crystal	space group	case	method	remark	result
Ru3TiO8	P2/m	neutral O vacancy (site 1 of 4), cell size N_atoms = 48	HSE03	-	density of states within about 0.4 eV of the Fermi level 0.266 states/eV per atom
AsSeCl	C2/m	atomically thin sheet, layer count 2	HSE12	-	calculated band gap 1.93 eV
CrW3V4	P4/mmm	neutral vanadium vacancy (14-fold site), vs. pure elements, 32 atoms/cell	LDA	doubtful: it includes the strain energy of another functional's geometry	defect formation energy 4.31 eV
NiIrSi	F-43m	(110)-oriented surface, 3.8 Å thick film	HSE	-	work function 5.25 eV
rock-salt ZrC	Fm-3m	Ag substituting for Zr, 1 in 16	BEEF-vdW	-	density of states within about 0.4 eV of the Fermi level 0.231 states/eV per atom
Pd3V2	Cmcm	(001)-oriented surface, 6.5 Å thick film	r²SCAN	-	surface energy 1.48 J/m2
RbGeSbBr6	P312	(11-20)-oriented surface, 7.2 Å thick film	PBEsol+D3(BJ)	doubtful: it includes the strain energy of another functional's geometry	surface energy 0.22 J/m2
Y4PtIn3	P4/mmm	(110) surface, 5.0 Å film	HSE	-	density of states within about 0.2 eV of the Fermi level 0.664 states/eV per atom
Ti4CoCu3	I4mm	neutral Ti-on-Cu antisite (next to 4 Co, 4 Cu and 6 Ti), 32-atom cell	GGA-PBEsol	-	density of states within about 0.4 eV of the Fermi level 0.963 states/eV per atom
MgZn4Se4Te	Cm	(010) surface, 4.1 Å film	PET-OMAD-S (machine-learned potential)	-	surface energy 0.32 J/m2
MnWVTi	F-43m	-	r²SCAN	-	energy of formation 0.00 eV/atom
Sn2MoO6	P4_2/mnm	(001)-oriented surface, 19.4 Å thick film	r²SCAN	-	net moment 0.11 μB/atom